First-principles data

Ba2BiNbO6 in P4/mmm, on the lattice of Sr2BiNbO6 by PBE => average nearest-neighbor distance 2.246 Å, mean bond length between the Ba site and its 12 nearest neighbours 3.022 Å
hexagonal lithium iridium phosphide (LiIr6P4) in P-6m2, fixed LiCo6P4 cell by PBE => average nearest-neighbor distance 2.222 Å, mean distance between the Ir site and its first-shell neighbors 2.405 Å
tetragonal indium aluminum arsenide (In2AlAs3) in I-4m2, (110)-plane biaxial strain: -3.6%, cell clamped out of plane by PBE => average nearest-neighbor distance 2.524 Å, shortest center-to-vertex distance in the In coordination polyhedron 2.594 Å, distance from In to its farthest first-shell neighbor 2.604 Å
Ti3S4Se2, 2D slab, fixed Zr3S4Se2 cell by PBEsol => average nearest-neighbor distance 2.454 Å, vertical distance between the top and bottom atoms 2.936 Å, mean bond length between the Ti site and its 6 nearest neighbours 2.508 Å
elpasolite YNaCs2Cl6, fixed Cs2NaLaCl6 cell by PBEsol => average nearest-neighbor distance 2.892 Å, mean bond length between the Y site and its 6 nearest neighbours 2.625 Å
trigonal intermetallic Co5Ag6Au in P3m1, fixed Co5Ag6Cu cell by PBE => average nearest-neighbor distance 2.614 Å, mean bond length between the Au site and its 12 nearest neighbours 2.857 Å
cubic intermetallic MoRu2Al in Fm-3m, fixed NbRu2Al cell by PBE => average nearest-neighbor distance 2.677 Å, mean bond length between the Mo site and its 8 nearest neighbours 2.677 Å
WZ AlAs, fixed GaAs cell by PBE => average nearest-neighbor distance 2.485 Å, mean bond length between the Al site and its 4 nearest neighbours 2.488 Å
NbSn3S7Se in P3m1, on the lattice of NbMo3S7Se by PBE+D3(BJ) => average nearest-neighbor distance 2.524 Å, mean bond length between the Sn site and its 6 nearest neighbours 2.574 Å
2H-NbSe2 in P63/mmc, (0001)-plane biaxial strain: +1%, cell clamped out of plane by r2SCAN+D3(BJ) => average nearest-neighbor distance 2.605 Å, shortest center-to-vertex distance in the Se coordination polyhedron 2.605 Å, distance from Se to its farthest first-shell neighbor 2.605 Å
HfZrO4 in Cmmm, +3% uniaxial strain along [100], other dimensions held by PBEsol => average nearest-neighbor distance 2.098 Å, shortest center-to-vertex distance in the Hf coordination polyhedron 2.080 Å, distance from Hf to its farthest first-shell neighbor 2.135 Å
In2SeS, 2D slab, biaxial in-plane strain ε = -1.2% by r²SCAN => average nearest-neighbor distance 2.578 Å, vertical distance between the top and bottom atoms 5.282 Å, shortest center-to-vertex distance in the S coordination polyhedron 2.535 Å, distance from S to its farthest first-shell neighbor 2.535 Å